NiAs-type ScTe (space group P6<sub>3</sub>/mmc), +1.5% [1-100]/[11-20] shear strain by r²SCAN (remark: doubtful) → Fermi velocity averaged over the Fermi surface 2.984 10⁵ m/s
PtPdCdIn (space group Pmmm) by optB86b-vdW (remark: doubtful) → Fermi velocity averaged over the Fermi surface 7.669 10⁵ m/s
PdCd (space group Pm-3m) by GGA-PBEsol (remark: doubtful) → Fermi velocity averaged over the Fermi surface 7.980 10⁵ m/s
ScNbMn<sub>2</sub> (space group P4/mmm) by r²SCAN (remark: doubtful) → Fermi velocity averaged over the Fermi surface 3.059 10⁵ m/s
InAs (space group P-6m2) by mBEEF (remark: doubtful) → Fermi velocity averaged over the Fermi surface 10.13 10⁵ m/s
ZrMoN<sub>2</sub> (space group P4/mmm) by MGGAC (remark: doubtful) → Fermi velocity averaged over the Fermi surface 4.807 10⁵ m/s
PbS (space group Pm-3m), P = 1.5 GPa by vdW-DF3-opt1 → Fermi velocity averaged over the Fermi surface 4.952 10⁵ m/s
SeTe (space group C2/m) by rev-vdW-DF2 (remark: doubtful) → Fermi velocity averaged over the Fermi surface 7.248 10⁵ m/s
CoNi3 (space group P-6m2), +1.5% biaxial strain in the (0001) plane, other dimensions held by N12 → Fermi velocity averaged over the Fermi surface 2.194 10⁵ m/s, spin polarization P close to the Fermi level -79.68 %, largest atomic spin magnetic moment 1.645 μ_B, elastic strain energy 6.343 meV atom⁻¹, average in-plane stress (tensile positive) 6.922 GPa [measured: unstrained CoNi3 (Fm-3m): ordered moment = 1.9 μB (for Co, neutron diffraction)]
Cu<sub>2</sub>AgSb (space group P4/mmm) by HSE (remark: doubtful) → Fermi velocity averaged over the Fermi surface 11.52 10⁵ m/s
ZrZnPbAl (space group Pmmm), -2.4% (001) biaxial strain, out-of-plane dimension fixed by r²SCAN (remark: doubtful) → Fermi velocity averaged over the Fermi surface 6.175 10⁵ m/s
PdTe (space group P63mc) by AM05 (remark: doubtful) → Fermi velocity averaged over the Fermi surface 5.322 10⁵ m/s
YAs (space group Pm-3m), in the YSb lattice by GGA-PBEsol (remark: doubtful) → Fermi velocity averaged over the Fermi surface 3.690 10⁵ m/s
UAl3 (space group Pm-3m), +1.5% uniaxial strain along [001] by GGA-PBEsol (remark: not the ground state; doubtful) → Fermi velocity averaged over the Fermi surface 1.887 10⁵ m/s
GaMnRh<sub>2</sub> (space group P4/mmm) by GGA-PBEsol (remark: doubtful) → Fermi velocity averaged over the Fermi surface 2.879 10⁵ m/s
PdS (space group P63/mmc), -2% biaxial strain in the (0001) plane by r²SCAN (remark: doubtful) → Fermi velocity averaged over the Fermi surface 3.357 10⁵ m/s